Computed values

With HSE06, we obtain for a neutral Sc antisite on the In site (Sc_In) in tetragonal Sc₃In₂Al (P4/mmm, no. 123) (24-atom cell) a density of electronic states g(E) within roughly 0.4 eV on either side of the Fermi level of 0.608 states/eV per atom.
With r²SCAN, we obtain for MgNi5P2 (Immm) a density of electronic states g(E) within roughly 0.4 eV on either side of the Fermi level of 0.540 states/eV per atom.
With BEEF-vdW, we obtain for a neutral Fe vacancy (V_Fe) in trigonal Sr₃ZrFe₂O₉ (P-3m1, no. 164) (45-atom cell) a density of electronic states g(E) within roughly 0.4 eV on either side of the Fermi level of 0.235 states/eV per atom, a spin polarisation near the Fermi level of -44.50 %, a cell spin magnetic moment of 14.21 μ_B and a largest atomic spin magnetic moment of 2.230 μ_B.
With BEEF-vdW, we obtain for orthorhombic CSiGe₂ (Pmn2₁, no. 31) a density of electronic states g(E) within roughly 0.4 eV on either side of the Fermi level of 0.052 states/eV per atom and a formation energy referenced to the Pmmn phases of CSi₃ and CGe₃ of 7.211 meV/atom.
Calculations on ScV3Ru4 (P4/mmm) with r²SCAN yield a density of electronic states g(E) within roughly 0.4 eV on either side of the Fermi level of 1.152 states/eV per atom.
With PBEsol, we obtain for a substitutional Cd impurity at the B site (Cd_B) (next to 4 N) in orthorhombic B₅N₄As (Imm2, no. 44) (1 in 25) a density of electronic states g(E) within roughly 0.4 eV on either side of the Fermi level of 0.035 states/eV per atom.
Calculations on CuZnCr4S8 (I-4m2) with LDA (VWN) yield a density of electronic states g(E) within roughly 0.4 eV on either side of the Fermi level of 0.371 states/eV per atom, a spin polarisation near the Fermi level of 73.76 % and a largest atomic spin magnetic moment of 2.569 μ_B.
With HSE12s, we obtain for a neutral Au vacancy (V_Au) (site 3 of 3) in monoclinic Pd₃Au₂Al (C2/m, no. 12) (36-atom cell) a density of electronic states g(E) within roughly 0.4 eV on either side of the Fermi level of 0.224 states/eV per atom.
Calculations on a substitutional Ag impurity at the Mg site (Ag_Mg) (next to 3 Mg, 3 Pd and 1 Zn) in trigonal Mg₆Pd₂Zn (P-3m1, no. 164) (1 in 24) with PBEsol yield a density of electronic states g(E) within roughly 0.4 eV on either side of the Fermi level of 0.298 states/eV per atom.
With r²SCAN+D3(BJ)-ATM, we obtain for rhombohedral Ca₃LaY₃Te₈ (R-3m, no. 166) a density of electronic states g(E) within roughly 0.4 eV on either side of the Fermi level of 0.321 states/eV per atom.
Calculations on orthorhombic Ta₂Ti₃Nb₄ (Fmmm, no. 69) with r²SCAN yield a density of electronic states g(E) within roughly 0.4 eV on either side of the Fermi level of 1.528 states/eV per atom.
Calculations on a substitutional Ta impurity at the Zr site (Ta_Zr) in orthorhombic ordered Hf₀.₂₅Zr₀.₅Ti₀.₂₅Si₂ (Amm2, no. 38) (1 in 8) with r²SCAN yield a density of electronic states g(E) within roughly 0.4 eV on either side of the Fermi level of 0.282 states/eV per atom.